{"formula": "Ta3Ag2", "sg": "I4/mmm", "xc": "PET-MAD-S 1.6 (machine-learned potential)", "formation energy [eV/atom]": 0.15}
{"formula": "TiRuSi", "sg": "Pnma", "case": "point defect Nb_Ti, 1 in 8", "xc": "DFT-r2SCAN", "lattice constant a [Å]": 6.139, "lattice constant b [Å]": 3.930, "lattice constant c [Å]": 7.188, "mean distance from the doped site to its 16 nearest neighbours [Å]": 2.977, "change in volume per atom [%]": 0.217}
{"formula": "Mg5SbZn3S9", "sg": "P1", "case": "close pair", "xc": "DFT-PBEsol", "interaction energy of the pair (negative for attraction) [eV]": -1.280}
{"formula": "HfPtPdCu", "sg": "I-4m2", "case": "neutral point defect Cu_Pt, 32-atom cell", "xc": "DFT-r2SCAN", "mean outward shift of the defect site's first shell of neighbours [Å]": -0.025, "largest shift of a host atom [Å]": 0.052}
{"formula": "Hf4BiAsP2", "sg": "P-6m2", "case": "point defect Y_Hf (3-fold site), 1 in 16", "xc": "DFT-r2SCAN", "substitution energy [eV]": -0.64}
{"formula": "ordered Sn0.5Ge0.5S0.75Se1.25", "sg": "Pm", "xc": "rVV10", "lowest optical phonon at the zone centre (negative if imaginary) [cm⁻¹]": 53.36}
{"formula": "ScHfAg(001) surface", "sg": "Pnma", "case": "12.1 Å film", "xc": "r2SCAN+D3(BJ)-ATM", "work function [eV]": 3.78}
{"formula": "Ac4Cu3AgO4SeS3", "sg": "Cm", "xc": "DFT-r2SCAN", "volume [Å³/atom]": 19.0}